DFT results

With r2SCAN+U+V, we obtain for tetragonal TiBa3S5 (I4/mcm) (element: Ti) a mean U_LR (r2SCAN) of 4.76 eV and an average intersite interaction V with the ligands from r2SCAN linear-response theory of 0.72 eV. With r2SCAN+U+V, we obtain for monoclinic V2MnO3 (C2/m) (element: V) a mean U_LR (r2SCAN) of 5.70 eV and an average intersite interaction V with the ligands from r2SCAN linear-response theory of 0.76 eV.